Simulation summary

We ran r²SCAN on TaVCN (space group Pmm2) and found that its density of states N(E) averaged over approximately EF ± 0.2 eV is 0.640 states/eV per atom.